- YSe2F (No. 11): r2SCAN+rVV10 calculated Eg (direct) 0.72 eV
- SrTiO (No. 2): DFT-r2SCAN formation energy from the elements -1.9 eV/atom